Q: What does r2SCAN+rVV10 give for the reaction O-Ta(NtBu)(NMe2)2* + NH3 → O-Ta(NtBu)(NH2)(NMe2)* + HNMe2 (co-reactant's ligand exchange; following O-H* + Ta(NtBu)(NMe2)3 → O-Ta(NtBu)(NMe2)2* + HNMe2; the grafted Ta is bonded to one O of the surface) on OH-terminated α-cristobalite SiO2(101) with 4.9 OH nm⁻² as single silanols (A_cell = 1.63 nm²)?
A: The slab HOMO energy vs. vacuum before reaction is -5.35 eV, the lowest unoccupied eigenvalue of the slab prior to the step (E_vac = 0) is -1.02 eV and the Δμz per cell at the TS relative to the surface before reaction (z along the outward normal) is 0.19 e Å.